Experimentally, TiO2 (phase not stated) has an ionisation energy of 7.3 eV.
Q: What does PBEsol+U give for a (10-11)-oriented surface of hexagonal TiO2 (titanium(IV) oxide) (space group P6222, no. 180) (7.8 Å film)?
A: The ionization energy is 7.80 eV.

Q: What does DFT-PBE give for an atomically thin sheet of O5 S3 W4 (remark: doubtful)?
A: The ionization energy is 5.21 eV.

Q: What does DFT-PBEsol give for the (100) surface of IrCoSi2 (space group P21) (4.6 Å film)?
A: The ionization energy is 4.85 eV.

Q: What does DFT-PBE give for a (11-20)-oriented surface of rhombohedral Al1 In1 N2 (space group R3m, no. 160) (8.2 Å film)?
A: The ionization energy is 5.10 eV.

Task: estimate the PBEsol+U result for a (010)-oriented surface of orthorhombic S2 Se1 Zn3 (space group Imm2, no. 44) (11.6 Å film).
Answer: ionization energy 6.00 eV

Q: What does DFT (r2SCAN) give for a (100)-oriented surface of anhydrite (anhydrous calcium sulfate) (7.0 Å film)?
A: The ionization energy is 7.82 eV.

Task: estimate the BLYP result for a (0001)-oriented surface of hexagonal yttrium sesquioxide (space group P-3m1, no. 164) (17.3 Å film).
Answer: ionization energy 5.95 eV

Q: What does PW91 give for the (0001) surface of beta-Si3N4 (space group P63/m) (5.9 Å film)?
A: The ionization energy is 6.20 eV.

Q: What does r2SCAN+rVV10 give for an atomically thin sheet of monoclinic Hf1 S4 Zr1 (space group P21/m, no. 11) (2 layers)?
A: The ionization energy is 6.67 eV.

Task: estimate the DFT-PBEsol result for a (11-20)-oriented surface of trigonal LaYO3 (lanthanum yttriate) (space group P3m1, no. 156) (7.6 Å film).
Answer: ionization energy 4.23 eV

Task: estimate the HSE06@PBE result for a (110)-oriented surface of chalcopyrite magnesium silicon nitride (4.9 Å film).
Answer: ionization energy 5.91 eV

Task: estimate the HSE03 result for a (001)-oriented surface of monoclinic Ge1 O4 Si1 (space group P2/c, no. 13) (7.0 Å film).
Answer: ionization energy 8.35 eV

Task: estimate the DFT-PBE result for a (010)-oriented surface of monoclinic Ga1 In2 N4 Y1 (space group Cm, no. 8) (7.1 Å film).
Answer: ionization energy 4.51 eV

Task: estimate the DFT (LDA) result for an atomically thin sheet of rhombohedral Bi1 Ge1 Sb1 Te4 (space group R3m, no. 160) (1 layer) (remark: doubtful).
Answer: ionization energy 5.38 eV

Q: What does DFT-PBE give for a (11-20)-oriented surface of rhombohedral Cd1 N2 Si1 (space group R3m, no. 160) (9.5 Å film)?
A: The ionization energy is 5.00 eV.

Q: What does HSE06@PBE give for a (110)-oriented surface of B1 lithium chloride (16.1 Å film)?
A: The ionization energy is 7.67 eV.

Task: estimate the DFT-PBEsol result for the (11-20) surface of TaSi2C3 (space group P3m1) (6.3 Å film).
Answer: ionization energy 4.42 eV

Q: What does DFT-PBEsol give for a (110)-oriented surface of monoclinic Mg1 Pb4 S6 Sn1 (space group P2/m, no. 10) (10.8 Å film)?
A: The ionization energy is 4.69 eV.

Q: What does revPBE+D3(BJ) give for an atomically thin sheet of rhombohedral Ga2 Se1 Te1 (space group R3m, no. 160) (3 layers) (remark: doubtful)?
A: The ionization energy is 4.34 eV.

Task: estimate the PBE+D3(BJ) result for an atomically thin sheet of trigonal Mo1 S1 Te1 (space group P-3m1, no. 164) (3 layers) (remark: doubtful).
Answer: ionization energy 3.65 eV

Q: What does optB88-vdW give for an atomically thin sheet of rhombohedral In2 S1 Se1 (space group R3m, no. 160) (2 layers) (remark: doubtful)?
A: The ionization energy is 6.38 eV.

Task: estimate the DFT-PBE result for the (11-20) surface of TiGeCSi (space group P3m1) (7.3 Å film).
Answer: ionization energy 4.44 eV

Q: What does PBE+D3(BJ) give for an atomically thin sheet of monoclinic AgSO3F (silver fluorosulfonate) (space group C2/m, no. 12) (2 layers)?
A: The ionization energy is 6.76 eV.

Q: What does DFT-PBEsol give for a (11-20)-oriented surface of rhombohedral BiSb (bismuth antimonide) (space group R3m, no. 160) (11.1 Å film)?
A: The ionization energy is 4.40 eV.